Simulation summary

formula  theory  d(Ti_ads–Si_surf), shortest [Å]  nearest-neighbor distance from adsorbate Ti to surface Ti [Å]  d(C_ads–Si_surf), shortest [Å]  d_Ti–C of the adsorbed species [Å]  longest C-H bond length in the adsorbate [Å]  d_Ti–N of the adsorbed species [Å]
Ti(CH₃NCH₂) on Si-terminated C54-TiSi₂(111)  rev-vdW-DF2  2.51  2.67  2.13  2.35  1.11  1.86